* ordered Mg₀.₆Zn₀.₄O (R3̄m, rhombohedral), +1.5% uniaxial deformation along [0001]: DFT (LDA) mean electron effective mass 0.28 m_e